Computed values

Task: estimate the r2SCAN ΔSCF result for a-InGaO (In:Ga = 1:5) (defect-free) (remark: such values missed their lab check; a learned potential made the glass).
Answer: Δ(mean ΔBE O 1s − In 3d) vs crystalline In2O3, highest among 8 quenched samples 0.42 eV and between-sample variability (1 s.d.) of the shift in the mean O 1s binding energy referenced to In 3d, for 8 quenched samples 0.1 eV

Q: What does LAK ΔSCF on r2SCAN geometries give for non-crystalline In–Ga–Zn oxide with [In]:[Ga]:[Zn] = 2:1:2 (defect-free, quenched sample 5) (remark: such values missed their lab check; a learned potential made the glass)?
A: The change in the mean O 1s − In 3d binding energy difference relative to crystalline In2O3 is 0.08 eV, the shift in the mean binding-energy separation (O 1s minus Ga 2p) with respect to crystalline β-Ga2O3 is -0.35 eV and the change in the mean O 1s − Zn 2p binding energy difference relative to crystalline ZnO is -0.39 eV.

Q: What does LAK ΔSCF on r2SCAN geometries give for a-InZnO (In:Zn = 1:1) (defect-free) (remark: such values missed their lab check; a learned potential made the glass)?
A: The sample-averaged shift (7 quenched samples) in the mean O 1s minus In 3d binding-energy difference, referenced to crystalline In2O3 is -0.07 eV, the Δ⟨BE(O 1s) − BE(In 3d)⟩ vs crystalline In2O3, min over 7 quenched samples is -0.14 eV, the Δ(mean ΔBE O 1s − In 3d) vs crystalline In2O3, highest among 7 quenched samples is 0.00 eV, the between-sample variability (1 s.d.) of the shift in the mean O 1s binding energy referenced to In 3d, for 7 quenched samples is 0.05 eV, the sample-averaged shift (7 quenched samples) in the mean O 1s minus Zn 2p binding-energy difference, referenced to crystalline ZnO is -0.53 eV and the Δ⟨BE(O 1s) − BE(Zn 2p)⟩ vs crystalline ZnO, min over 7 quenched samples is -0.59 eV.

Q: What does LAK ΔSCF on r2SCAN geometries give for amorphous In-Ga-Zn oxide (In:Ga:Zn = 1:1:2) (defect-free) (remark: such values missed their lab check; a learned potential made the glass)?
A: The Δ(mean ΔBE O 1s − In 3d) vs crystalline In2O3, highest among 8 quenched samples is 0.22 eV, the between-sample variability (1 s.d.) of the shift in the mean O 1s binding energy referenced to In 3d, for 8 quenched samples is 0.05 eV, the sample-averaged shift (8 quenched samples) in the mean O 1s minus Zn 2p binding-energy difference, referenced to crystalline ZnO is -0.37 eV, the Δ⟨BE(O 1s) − BE(Zn 2p)⟩ vs crystalline ZnO, min over 8 quenched samples is -0.54 eV, the Δ(mean ΔBE O 1s − Zn 2p) vs crystalline ZnO, highest among 8 quenched samples is -0.30 eV and the between-sample variability (1 s.d.) of the shift in the mean O 1s binding energy referenced to Zn 2p, for 8 quenched samples is 0.08 eV.

Q: What does HSE06 ΔSCF on r2SCAN geometries give for InGaZnO4 (amorphous, quench rate = 3 K/ps) (defect-free, quenched sample 6) (remark: such values missed their lab check; a learned potential made the glass)?
A: The change in the mean O 1s − In 3d binding energy difference relative to crystalline In2O3 is 0.09 eV, the shift in the mean binding-energy separation (O 1s minus Ga 2p) with respect to crystalline β-Ga2O3 is -0.29 eV and the change in the mean O 1s − Zn 2p binding energy difference relative to crystalline ZnO is -0.34 eV.